## adsorbate-free amorphous HfO<sub>2</sub>, ligand transfer O* + COCl2 → O-COCl* + Cl*, which hands Cl to a top Hf atom (originally bonded to 5 O), A = 1.19 nm² per surface cell
r²SCAN+rVV10 results
remark: one patch of a glass that a learned potential made
interatomic Cl-Hf distance in the activated complex (bond made by the reaction): 2.71 Å
interatomic C-O distance in the activated complex (bond made by the reaction): 2.21 Å
r(C-Cl) at the TS, bond broken: 1.93 Å
lower bound on the imaginary-mode wavenumber of the transition state: 177 cm^-1

## HfF<sub>4</sub>(100) with one added HfF<sub>4</sub> unit, ligand transfer F* + SiCl2(CH3)2 → Cl* + SiFCl(CH3)2, which hands Cl to the added Hf atom (originally bonded to 6 F), A = 1.52 nm² per surface cell
r²SCAN+rVV10 results
interatomic Cl-Hf distance in the activated complex (bond made by the reaction): 2.51 Å
interatomic Si-F distance in the activated complex (bond made by the reaction): 1.97 Å
r(Si-Cl) at the TS, bond broken: 2.44 Å
r(F-Hf) at the TS, bond broken: 2.03 Å
lower bound on the imaginary-mode wavenumber of the transition state: 115 cm^-1